First-principles data

compound	symmetry	functional	mean coefficient of linear thermal expansion at 1000 K [ppm/K]
SrCuAs	P63/mmc	r²SCAN	15.1